Computed values

According to transition-state theory on ωB97M-V//r2SCAN+rVV10, the reaction O-H* + ZnEt2 → O-ZnEt* + C2H6 (first ligand exchange) on amorphous InGaZnO$_{4}$ with 6.9 OH/nm² (cell cross-section 1.16 nm² parallel to the surface) (remark: r2SCAN+rVV10 missed its lab check on barriers; one patch of a glass that a learned potential made) has a log10 of the rate constant in s⁻¹ from the adsorbed state at 100 °C of 4.6, a log10 of the rate constant in s⁻¹ from the adsorbed state at 200 °C of 6.3, a log10 of the rate constant in s⁻¹ from the adsorbed state at 300 °C of 7.4 and a log10 of the rate constant in s⁻¹ from the adsorbed state at 400 °C of 8.2.
At the r2SCAN + a Boltzmann size-effect model level, tetragonal Al$_{4}$Ca (I4/mmm) ((110) single crystal, transport along [1-10], fully diffuse surface scattering (p = 0)) (remark: not checked against measurements; its bulk resistivity comes from a calculation that missed its lab check) shows a ρ$_{film}$ (5 nm, 295 K) of 35.7 μΩ-cm, a ρ$_{film}$ (10 nm, 295 K) of 26.7 μΩ-cm and a ρ$_{film}$ (20 nm, 295 K) of 22.1 μΩ-cm.
According to r2SCAN ΔSCF, the mean line of the regular Hf atoms 3 to 5.5 Å from the metal in the monoclinic HfO2(010) in a stack of monoclinic HfO2(010) between Mo(110) electrodes with 5.6 more O per nm² (remark: one small model of the interface; the oxide's binding energies are probably too high) has a Hf 4f BE shift vs. HfF$_{4}$(g) (solid from E$_{F}$, gas from E$_{vac}$) of -8.36 eV.
According to scalar-relativistic LDA, an isolated pair of neutral Rb and Hf atoms (lowest electronic state found, head-on collision, by centre-of-mass energy) (remark: not checked against measurements; lacks spin-orbit coupling, which matters here) has a closest-approach distance at 1 eV of 2.300 Å, a closest-approach distance at 3 eV of 2.063 Å, a closest-approach distance at 10 eV of 1.769 Å, a closest-approach distance at 30 eV of 1.489 Å and a closest-approach distance at 100 eV of 1.183 Å.
At the r2SCAN on HSE06 geometries level, Ta in an interstitial position in Si (charge +2, spin 3/2, about Td symmetry, nucleus: Si with 4 Si at 2.35 to 2.36 Å, 6.1 Å from the atom with the most spin, mean of 24 alike) (remark: sensitive to the k-mesh) shows a Voronoi spin population of the atom of 0.010 electrons.
At the ωB97M-V//ωB97X-D3(BJ) level, the product complex of the gas-phase reaction MoCl5 + Si(OCH3)(OSiH3)3 → Mo(OSi(OSiH3)3)Cl4 + CH3Cl (doublet; second reactant: a molecular model of a methoxy group; surface modeled: silica) (remark: not checked against measurements) shows an enthalpy relative to the separated reactants at 298 K of -100.5 kJ/mol.
At the optB88-vdW//rev-vdW-DF2 level, the reaction cyclo[C(CH2CH3)CH2CH2CHCH]* → EtCpH* + H* on Ru(10-15) (EtCpH: 1-ethylcyclopentadiene) (remark: not checked against measurements) shows a Δ$_{r}$E for separately adsorbed species of -0.43 eV.
At the RPBE//r2SCAN+rVV10 level, the etch step *Ti + *Cl → TiCl(g) (the Ti is an adatom, and takes Cl from the terrace) on Ti(0001) at a terrace loading of 0.8 Cl/nm² (simulation cell with a 1.19 nm² cross-section parallel to the surface) (remark: not checked against measurements; its electronic state is in doubt; r2SCAN+rVV10's magnetism here may be an artefact; the open-shell product is less sure) shows a ΔE$_{r}$ for forming the separated products of 3.98 eV and a desorption energy of the volatile product of 3.90 eV.